First-principles data

According to PET-OMAD-S (machine-learned potential), Al1 In1 N4 Sc2 [P3m1, no. 156] has a volume of 13.5 Å³ per atom.
According to PET-OMat-S (machine-learned potential), Se1 Te1 V1 [C2/m, no. 12] (remark: doubtful: it relaxed to a cell whose proportions differ from the given one's by over 8%) has a bulk modulus of 10 GPa.
According to r²SCAN, As1 Mg4 P2 Rb1 [P4/mmm, no. 123] (uniaxially strained by +2.4% along [100]) (remark: without LO-TO splitting) has a top optical phonon of 360 cm⁻¹.
According to PBEsol, Li2AuI [Fm-3m] has a volume of 20.7 Å³ per atom.
According to PBEsol, Hf6C [P-31m] has an elastic constant C33 of 221.9 GPa, an elastic constant C44 of 68.56 GPa, a Poisson's ratio (Hill average) of 0.262, a longitudinal speed of sound in a polycrystal of 4.093 km/s, a transverse speed of sound in a polycrystal of 2.326 km/s and an elastic Debye temperature of 285.7 K.
At the HSE06 level, Cu4 In1 Sc1 [F-43m, no. 216] (uniaxially strained by +1.6% along [001]) shows a lowest optical phonon at the zone centre (negative if imaginary) of 99.12 cm⁻¹.
At the LDA level, Ba1 Cd1 O1 Se1 [P63mc, no. 186] (biaxially strained by +1.5% in the (0001) plane, cell otherwise fixed) shows a lowest optical phonon at the zone centre (negative if imaginary) of 41.20 cm⁻¹, a mean electronic relative permittivity of 5.795, a long-wavelength refractive index (mean over directions) of 2.407 and a birefringence (extraordinary less ordinary index) of -0.303.
At the LDA level, S3 Se1 Zr2 [Pm, no. 6] shows a computed smallest direct gap of 0.796 eV.
According to PBEsol+SOC, Pt2 Y3 Zn1 [P4/mmm, no. 123] has a density of states within about 0.2 eV of the Fermi level of 0.580 states/eV per atom.
At the HSE06 level, ScZr2Al6 [P6/mmm] (on the lattice of ScZr2Ga6) shows a density of states within about 0.2 eV of the Fermi level of 0.323 states/eV per atom.
According to HSE06, Cs3 Po2 Ta1 Te2 [Fmm2, no. 42] has a density of 5.064 g/cm³, a mean distance to the nearest neighbour of 3.082 Å, a lattice constant a of 11.84 Å, a lattice constant b of 14.51 Å, a lattice constant c of 9.565 Å and a mean distance from the Te site to its first shell of neighbours of 2.596 Å.
According to PBEsol, CsCdP [P-6m2] has a bulk modulus of 32 GPa.